Calculated properties

With r²SCAN+SOC, we obtain for Ga3Al2B3P8 in P222 a calculated largest energy gap near the Fermi level of 1.059 eV and a calculated energy separation between the highest filled and lowest empty states of 1.059 eV.

With r²SCAN+D3(BJ), we obtain for MgZnSiO₄ in C2/m a calculated largest energy gap near the Fermi level of 4.098 eV and a calculated energy separation between the highest filled and lowest empty states of 4.098 eV.

With SCAN+rVV10, we obtain for Sb substituting for Te (site 3 of 4) in Cd5ZnS2Te4 in P1 (1 in 8) a calculated largest energy gap near the Fermi level of 0.267 eV and a calculated energy separation between the highest filled and lowest empty states of 0.000 eV.

Calculations on a 2D sheet of HfS₂Br₂ with sX-LDA yield a calculated largest energy gap near the Fermi level of 2.216 eV and a calculated energy separation between the highest filled and lowest empty states of 2.216 eV.